{"formula": "tetragonal La2Co2GeSi", "sg": "P4mm", "xc": "DFT (r2SCAN)", "mass per unit volume [g/cm³]": 6.71, "formation energy ΔE_cp relative to the most competing phases [meV/atom]": 56, "cohesive energy of the solid [eV per atom]": 4.92, "DOS at E_F [per eV per atom]": 0.37}
{"formula": "rhombohedral InBS3", "sg": "R32", "xc": "r2SCAN+rVV10", "mass per unit volume [g/cm³]": 3.59, "formation energy ΔE_cp relative to the most competing phases [meV/atom]": 207, "cohesive energy of the solid [eV per atom]": 4.05, "DOS at E_F [per eV per atom]": 0.02}
{"formula": "triclinic NiBF6", "sg": "P-1", "xc": "r2SCAN+U", "mass per unit volume [g/cm³]": 3.03, "formation energy ΔE_cp relative to the most competing phases [meV/atom]": 30}
{"formula": "trigonal Zr3C", "sg": "P3m1", "xc": "DFT (r2SCAN)", "mass per unit volume [g/cm³]": 6.23, "formation energy ΔE_cp relative to the most competing phases [meV/atom]": 15, "cohesive energy of the solid [eV per atom]": 6.71, "DOS at E_F [per eV per atom]": 0.40}